Simulation summary

DFT (r2SCAN) run on LaCo2P2(100) in P4/nmm, No. 129, 4.0 Å film (remark: doubtful) finished: surface energy = 1.21 J/m2
optB88-vdW run on NbZnGa(100) in P4/nmm, No. 129, 3.7 Å film (remark: doubtful: it includes the strain energy of another functional's geometry) finished: surface energy = 1.87 J/m2
DFT (r2SCAN) run on HfPdIn in P-62m, (10-10) surface, 13.1 Å film finished: surface energy = 1.77 J/m2
DFT-PBEsol run on SrZnOTe(100) in Cmc21, No. 36, 10.6 Å film finished: surface energy = 0.53 J/m2
hybrid DFT (HSE06) run on Li2CaAg2P2(10-11) in R-3m, No. 166, 10.9 Å film (remark: doubtful: it includes the strain energy of another functional's geometry) finished: surface energy = 0.92 J/m2
DFT-PBEsol run on Hg2ZnSe3 in P3m1, (11-20) surface, 6.3 Å film finished: surface energy = 0.25 J/m2
DFT (r2SCAN) run on RhPt2Pd8(001) in C2/m, No. 12, 5.9 Å film finished: surface energy = 2.00 J/m2
DFT-PBEsol run on CaNi2P4(100) in Fddd, No. 70, 6.4 Å film finished: surface energy = 0.97 J/m2
SG4 run on CaSc2Zn9(100) in C2/m, No. 12, 8.5 Å film (remark: doubtful: it includes the strain energy of another functional's geometry) finished: surface energy = 1.36 J/m2
HSE12 run on SrGaSiH in P3m1, (11-20) surface, 4.2 Å film (remark: doubtful: it includes the strain energy of another functional's geometry) finished: surface energy = 0.85 J/m2
DFT-PBEsol run on Zr2TiNbN4(110) in P4mm, No. 99, 4.4 Å film finished: surface energy = 1.49 J/m2
DFT (r2SCAN) run on Pt4Zn3Ga(100) in I4/mmm, No. 139, 8.0 Å film finished: surface energy = 1.66 J/m2
MACE-MPA-0 (machine-learned potential) run on SrMgZn2Si2(11-20) in P-3m1, No. 164, 4.2 Å film finished: surface energy = 0.77 J/m2
r2SCAN+SOC run on MgLaCuGa2(100) in I-4m2, No. 119, 8.5 Å film (remark: doubtful: it includes the strain energy of another functional's geometry) finished: surface energy = 1.15 J/m2
vdW-DF-C09 run on Mg2TiAu3(110) in P4/mmm, No. 123, 4.5 Å film (remark: doubtful: it includes the strain energy of another functional's geometry) finished: surface energy = 1.56 J/m2
DFT (r2SCAN) run on CaVGe3(11-20) in P63/mmc, No. 194, 9.2 Å film (remark: doubtful: the cells may be in different spin or electronic states, so their differences needn't come from the stated change) finished: surface energy = 1.21 J/m2